| Formula | Symmetry | Functional | E_f [eV per atom] |
|---|---|---|---|
| Y6As5S | C2/m, #12 | DFT-PBEsol | -1.72 |